Calculated properties

| compound | system | theory | remark | result |
|---|---|---|---|---|
| amorphous gallium zinc oxide with an atomic Ga:Zn ratio of 1:5 | Zn atom (bonded to 4 O at 1.96 to 2.03 Å), defect-free, quenched sample 5 | HSE06 on r2SCAN geometries | such values missed their lab check; a learned potential made the glass | ⁶⁷Zn quadrupole coupling C_Q (eQV_zz/h) 16.9 MHz |
| amorphous gallium zinc oxide with an atomic Ga:Zn ratio of 1:2 | Zn atom (bonded to 4 O; 3.99 Å from the defect) at an O vacancy (charge 0; the missing O was bonded to 2 Ga and 1 Zn; nearest metals Zn at 1.5 Å, Ga at 1.9 Å, Ga at 2.4 Å, Zn at 3.2 Å and Zn at 3.4 Å) | DFT-r2SCAN | such values missed their lab check; a learned potential made the glass | ⁶⁷Zn quadrupole coupling C_Q (eQV_zz/h) 26.5 MHz; asymmetry η<sub>Q</sub> of the quadrupole coupling tensor 0.53 |
| amorphous indium zinc oxide with an atomic In:Zn ratio of 1:3 | Zn atom (bonded to 4 O; 3.85 Å from the defect) at interstitial H (charge -1; as H on metal; nearest metals Zn at 1.6 Å, Zn at 1.7 Å, Zn at 2.8 Å, Zn at 3.1 Å and Zn at 3.2 Å) | HSE06 on r2SCAN geometries | such values missed their lab check; a learned potential made the glass; usually not the lowest form at this charge; includes a lasting rearrangement of the glass; the sign means little, as η is near 1 | ⁶⁷Zn quadrupole coupling C_Q (eQV_zz/h) 14.9 MHz |
| amorphous indium zinc oxide with an atomic In:Zn ratio of 1:2 | Zn atom (bonded to 5 O at 2.04 to 2.25 Å), defect-free, quenched sample 7 | DFT-r2SCAN | such values missed their lab check; a learned potential made the glass | ⁶⁷Zn quadrupole coupling C_Q (eQV_zz/h) 13.2 MHz; asymmetry η<sub>Q</sub> of the quadrupole coupling tensor 0.83 |
| amorphous In-Ga-Zn oxide (In:Ga:Zn = 2:1:3) | Zn atom (bonded to 4 O at 1.86 to 2.06 Å), defect-free, quenched sample 6 | DFT-r2SCAN | such values missed their lab check; a learned potential made the glass | ⁶⁷Zn quadrupole coupling C_Q (eQV_zz/h) -21.8 MHz; asymmetry η<sub>Q</sub> of the quadrupole coupling tensor 0.35 |
| amorphous indium zinc oxide with an atomic In:Zn ratio of 1:5 | Zn atom (bonded to 4 O; to 5 O without the defect; 3.57 Å from the defect) at interstitial H (charge -1; as H on metal; nearest metals Zn at 1.7 Å, Zn at 1.7 Å, Zn at 1.9 Å, Zn at 3.1 Å and Zn at 3.2 Å) | HSE06 on r2SCAN geometries | such values missed their lab check; a learned potential made the glass; usually not the lowest form at this charge | ⁶⁷Zn quadrupole coupling C_Q (eQV_zz/h) -22.7 MHz |
| amorphous In-Ga-Zn oxide (In:Ga:Zn = 1:3:6) | Zn atom (bonded to 4 O and 1 H; to 4 O without the defect; 2.00 Å from the defect) at interstitial H (charge -1; as H on metal; nearest metals Zn at 1.7 Å, Zn at 1.9 Å, Zn at 2.0 Å, Zn at 3.1 Å and Zn at 3.4 Å) | LAK on r2SCAN geometries | such values missed their lab check; a learned potential made the glass; usually not the lowest form at this charge; includes a lasting rearrangement of the glass | ⁶⁷Zn quadrupole coupling C_Q (eQV_zz/h) -26.0 MHz |